At the r²SCAN on r²SCAN+rVV10 geometries level, a C atom (bonded to 2 H, N and C) of intact adsorbed EtNH2 on clean RuAl(110) slab (θ = 1.00 nm⁻²) shows a Bader effective charge of carbon in the ground state of 0.33 e, a QTAIM charge of C in the presence of the core hole, including the hole's charge of -0.78 e and a ΔN_Bader of the adsorbate (core-hole state minus ground state, overestimates charge transfer) of 0.40.
At the r2SCAN meta-GGA level, Al on Si's site next to Cl on C's site in 4H-SiC (P63mc) (4H polytype, charge +2, on the Si site with 4 C at 1.88 to 1.89 Å and the C site with 4 Si at 1.89 Å) shows a 3-atom average of the C net atomic charge (Bader) at 2.3 Å from the defect center of -2.79 e, a 3-atom average of the Si net atomic charge (Bader) at 2.9 Å from the defect center of 2.70 e, a 5-atom average of the C net atomic charge (Bader) at 3.3 Å from the defect center of -2.72 e, a 3-atom average of the Si net atomic charge (Bader) at 3.7 Å from the defect center of 2.73 e, a QTAIM charge of a single C atom 3.7 Å away from the defect centre of -2.75 e and a 3-atom average of the C net atomic charge (Bader) at 4.2 Å from the defect center of -2.72 e.
According to r²SCAN on r²SCAN+rVV10 geometries, a C atom (in a molecule with no bond to the surface; bonded to H, N and 2 C; one of 2 alike) of intact adsorbed SiH3(NiPr2) on bare Rh(111) (coverage 1.01 per nm²) (remark: at best metastable, as a reacted form is lower) has a Bader effective charge of carbon in the ground state of 0.42 e, a QTAIM charge of C in the presence of the core hole, including the hole's charge of -0.71 e and a ΔN_Bader of the adsorbate (core-hole state minus ground state, overestimates charge transfer) of 0.36.
At the r²SCAN on r²SCAN+rVV10 geometries level, a C atom (bonded to 3 H and N; C-N 1.50 Å) of intact adsorbed HNMe2 on AlN(0001), with three F for every four top Al atoms (coverage 1.00 per nm²) (remark: the slab has an unscreened polarization field; a bond of the surface opens) shows a Bader effective charge of carbon in the ground state of 0.23 e, a QTAIM charge of C in the presence of the core hole, including the hole's charge of -0.81 e and a ΔN_Bader of the adsorbate (core-hole state minus ground state, overestimates charge transfer) of 0.12.
At the r²SCAN on r²SCAN+rVV10 geometries level, a C atom (in C5H4F3O2, which has no bond to the surface; bonded to 3 F and C) of reacted trifluoroacetylacetone (enol) (split into C5H4F3O2 (with no bond to the surface) and H (on N)) on β-Si3N4(0001) surface with 6.0 NH2 and 6.0 NH groups per nm² (θ = 0.67 nm⁻²) (remark: other products may be lower) shows a Bader effective charge of carbon in the ground state of 1.78 e.
At the r²SCAN on r²SCAN+rVV10 geometries level, a C atom (in C5HF6O2; bonded to 3 F and C; one of 2 alike) of reacted hexafluoroacetylacetone (enol) (split into C5HF6O2 (on Zn) and H (on O)) on fluorinated wurtzite-phase ZnO(10-10) carrying 11.9 F/nm² (θ = 0.75 nm⁻²) (remark: the surface is metastable, as it has a lower form; other products may be lower) shows a Bader effective charge of carbon in the ground state of 1.87 e, a QTAIM charge of C in the presence of the core hole, including the hole's charge of 0.91 e, a ΔN_Bader of the adsorbate (core-hole state minus ground state, overestimates charge transfer) of 0.12 and a spread of initial-state C 1s binding-energy shifts over like sites (maximum minus minimum) of 0.06 eV.
According to r²SCAN on r²SCAN+rVV10 geometries, a C atom (in C13H17O4Zr; bonded to H, 2 C and Zr; C-C 1.49 to 1.53 Å, C-Zr 2.30 Å) of the adsorbed product of the step O-Zr(MeCp)2(OMe)* + O3 → O-Zr(MeCp)(OMe)(MeCpO3)* (earlier: Zr(MeCp)2Me(OMe) binds at O-H and loses Me as CH4) on α-cristobalite SiO2(101) surface with 4.9 single silanol groups per nm² (θ = 0.61 nm⁻²) (remark: the product may have lower forms) has a Bader effective charge of carbon in the ground state of -0.33 e, a QTAIM charge of C in the presence of the core hole, including the hole's charge of -1.18 e and a ΔN_Bader of the adsorbate (core-hole state minus ground state, overestimates charge transfer) of 0.09.
According to r²SCAN on r²SCAN+rVV10 geometries, a C atom (in CH3; bonded to 3 H, and to In of the surface) of the adsorbed product of the step InMe3 → InMe2* + Me* on clean InAs(110) slab (θ = 0.64 nm⁻²) (remark: the product may have lower forms) has a Bader effective charge of carbon in the ground state of -0.42 e, a QTAIM charge of C in the presence of the core hole, including the hole's charge of -1.20 e and a ΔN_Bader of the adsorbate (core-hole state minus ground state, overestimates charge transfer) of 0.42.
At the r2SCAN meta-GGA level, a carbon–strontium defect pair (C_{O}–Sr_{Hf}) in ordered Hf0.5Zr0.5O2 (Pc, No. 7) (polar orthorhombic phase, Hf and Zr in alternate (001) planes, charge -2, on the O site with 2 Hf at 2.12 to 2.24 Å and 2 Zr at 2.15 to 2.26 Å, atom: C with 1 O at 1.56 Å, 2 Zr at 2.10 to 2.32 Å, 1 Hf at 2.11 Å and 1 Sr at 2.54 Å, part of the defect) shows a ground-state partial charge on carbon from Bader analysis of -0.95 e.
At the r²SCAN on r²SCAN+rVV10 geometries level, a C atom (in C8H13Pt; bonded to 3 C) of reacted Pt(MeCp)Me3 (split into C8H13Pt (on Ta) and CH3 (on Ta)) on adsorbate-free Ta(110) (θ = 0.81 nm⁻²) (remark: other products may be lower) shows a Bader effective charge of carbon in the ground state of -0.11 e, a QTAIM charge of C in the presence of the core hole, including the hole's charge of -1.21 e and a ΔN_Bader of the adsorbate (core-hole state minus ground state, overestimates charge transfer) of 0.79.
According to r²SCAN on r²SCAN+rVV10 geometries, a C atom (bonded to H, N and C) of intact adsorbed pyrrole on monoclinic ZrO2(-111) hydroxylated to 4.5 bridged OH groups/nm² (θ = 0.75 nm⁻²) has a Bader effective charge of carbon in the ground state of 0.34 e, a QTAIM charge of C in the presence of the core hole, including the hole's charge of -0.75 e and a ΔN_Bader of the adsorbate (core-hole state minus ground state, overestimates charge transfer) of 0.12.
According to r²SCAN on r²SCAN+rVV10 geometries, a C atom (in C11H10Co2O5; bonded to H, C and 2 Co) of the adsorbed product of the step CCTBA → CO* + C11H10Co2O5* (CCTBA dissociates at its Co-C bond) on adsorbate-free Ir(111) (θ = 0.98 nm⁻²) (remark: the product may have lower forms) has a Bader effective charge of carbon in the ground state of -0.26 e.
At the r²SCAN on r²SCAN+rVV10 geometries level, a C atom (bonded to 2 H, N and C) of intact adsorbed (3-aminopropyl)triethoxysilane on bare Cu(111) (coverage 0.67 per nm²) shows a Bader effective charge of carbon in the ground state of 0.29 e, a QTAIM charge of C in the presence of the core hole, including the hole's charge of -0.76 e and a ΔN_Bader of the adsorbate (core-hole state minus ground state, overestimates charge transfer) of 0.38.
At the r²SCAN on r²SCAN+rVV10 geometries level, a C atom (bonded to H and 2 O) of intact adsorbed HCOOH on monoclinic HfO2(001) hydroxylated to 7.6 bridged OH groups/nm² (θ = 0.95 nm⁻²) (remark: at best metastable, as a reacted form is lower) shows a Bader effective charge of carbon in the ground state of 1.64 e.
At the r²SCAN on r²SCAN+rVV10 geometries level, a C atom (bonded to 3 H and C; one of 4 alike) of intact adsorbed Hf(NEtMe)4 on a-InGaZnO4 with OH coverage of 6.9 nm⁻² (θ = 0.43 nm⁻²) (remark: one small patch, and a learned potential made the glass; the surface is metastable, as it has a lower form; at best metastable, as a reacted form is lower) shows a Bader effective charge of carbon in the ground state of 0.02 e, a QTAIM charge of C in the presence of the core hole, including the hole's charge of -1.08 e, a ΔN_Bader of the adsorbate (core-hole state minus ground state, overestimates charge transfer) of 0.11 and a spread of initial-state C 1s binding-energy shifts over like sites (maximum minus minimum) of 0.25 eV.
At the r2SCAN meta-GGA level, a carbon interstitial defect (C_{i}) in RhSi (Pnma, No. 62) (additional low-energy C_i geometry, neighbors Si ×3 and Rh ×2, nearest perfect-crystal Rh site 1.43 Å away) shows a C Bader charge of -2.01 e and a V_Bader(C) of 11.6 Å^3.
At the r²SCAN on r²SCAN+rVV10 geometries level, a C atom (in C2H3O2; bonded to 3 H and C) of reacted acetic acid (split into C2H3O2 (on Y) and H (on O)) on hydroxylated bixbyite Y2O3(111) surface with 3.1 bridging OH groups per nm² (θ = 0.52 nm⁻²) (remark: other products may be lower) shows a Bader effective charge of carbon in the ground state of -0.02 e, a QTAIM charge of C in the presence of the core hole, including the hole's charge of -1.10 e and a ΔN_Bader of the adsorbate (core-hole state minus ground state, overestimates charge transfer) of 0.10.
At the r²SCAN on r²SCAN+rVV10 geometries level, a C atom (bonded to H, C and S, and to Ta of the surface; one of 2 alike) of intact adsorbed thiophene on clean, distorted cubic TaN(100) surface (θ = 0.65 nm⁻²) (remark: the thin slab distorts; the surface is metastable, as it has a lower form) shows a Bader effective charge of carbon in the ground state of -0.36 e, a QTAIM charge of C in the presence of the core hole, including the hole's charge of -1.10 e and a ΔN_Bader of the adsorbate (core-hole state minus ground state, overestimates charge transfer) of 0.69.
According to r²SCAN on r²SCAN+rVV10 geometries, a C atom (bonded to O and Co, and to Ti of the surface; one of 2 alike) of intact adsorbed CoCp(CO)2 on bare TiN(100) (coverage 0.86 per nm²) (remark: partly dissociated, with a bond stretched by over 18%) has a Bader effective charge of carbon in the ground state of 0.75 e, a QTAIM charge of C in the presence of the core hole, including the hole's charge of 0.07 e and a ΔN_Bader of the adsorbate (core-hole state minus ground state, overestimates charge transfer) of 0.88.
At the r²SCAN on r²SCAN+rVV10 geometries level, a C atom (bonded to H, 2 C and Zr; one of 5 alike) of intact adsorbed ZrCp(NMe2)3 on adsorbate-free Al(111) (θ = 0.91 nm⁻²) (remark: partly dissociated, with a bond stretched by over 18%) shows a Bader effective charge of carbon in the ground state of -0.16 e, a QTAIM charge of C in the presence of the core hole, including the hole's charge of -1.31 e, a ΔN_Bader of the adsorbate (core-hole state minus ground state, overestimates charge transfer) of 0.79 and a spread of initial-state C 1s binding-energy shifts over like sites (maximum minus minimum) of 0.10 eV.
At the r2SCAN meta-GGA level, a carbon–lithium defect pair (C_{As}–Li_{i}) in zinc-blende GaAs (F-43m, No. 216) (charge 0, atom: C with 4 Ga at 2.08 to 2.10 Å and 1 Li at 2.21 Å, part of the defect) shows a ground-state partial charge on carbon from Bader analysis of -1.34 e.
According to r2SCAN meta-GGA, a carbon–magnesium defect pair (C_{B}–Mg_{B}) in hexagonal BN (at the measured lattice, charge 0, atom: C with 3 N at 1.30 to 1.41 Å, part of the defect) has a ground-state partial charge on carbon from Bader analysis of 1.66 e.
According to r²SCAN on r²SCAN+rVV10 geometries, a C atom (bonded to 3 H and Si; one of 2 alike) of intact adsorbed SiMe2(NMe2)2 on bare Pt(111) (coverage 0.94 per nm²) has a Bader effective charge of carbon in the ground state of -0.82 e, a QTAIM charge of C in the presence of the core hole, including the hole's charge of -1.46 e, a ΔN_Bader of the adsorbate (core-hole state minus ground state, overestimates charge transfer) of 0.44 and a spread of initial-state C 1s binding-energy shifts over like sites (maximum minus minimum) of 0.30 eV.
At the r²SCAN on r²SCAN+rVV10 geometries level, a C atom (in C4H10Ga; bonded to 3 H and C; C-C 1.54 Å) of the adsorbed product of the step O-H* + GaEt3 → O-GaEt2* + C2H6 on (010)-oriented β-Ga2O3 with a hydroxylated surface (terminal OH: 5.8 × 10¹⁴ cm⁻², bridging OH: 5.8 × 10¹⁴ cm⁻²) (θ = 0.73 nm⁻²) (remark: the product may have lower forms) shows a Bader effective charge of carbon in the ground state of 0.02 e, a QTAIM charge of C in the presence of the core hole, including the hole's charge of -1.07 e and a ΔN_Bader of the adsorbate (core-hole state minus ground state, overestimates charge transfer) of 0.12.